Computed values

defect complex of Sn_In and H near the interface of amorphous HfO2 on amorphous In3GaZn2O8, 1.5 Å into the a-In3GaZn2O8 from interface 1 by HSE06 hybrid DFT (remark: one site in one model; not checked against measurements) => binding energy relative to interstitial H 6.3 Å into amorphous In3GaZn2O8, bound positive, Fermi level at the amorphous In3GaZn2O8 valence band edge 0.02 eV, binding energy (positive if bound) relative to interstitial H 6.3 Å into the amorphous In3GaZn2O8, Fermi level at mid-gap of amorphous In3GaZn2O8 0.02 eV, E_B, positive when bound, relative to interstitial H 6.3 Å deep in amorphous In3GaZn2O8, E_F = E_CBM of amorphous In3GaZn2O8 0.02 eV